1. AlH3(N(CH3)3) adsorbed on Al/Sc-terminated Al3Sc(111) precovered with 3.4 N(CH3)2 per nm², 1.16 nm² cell: rev-vdW-DF2 (remark: the layer rearranges into a higher form than its reference, and a lower one may exist; an adsorbed state may be short-lived) longest Al-H bond length in the adsorbate 1.75 angstrom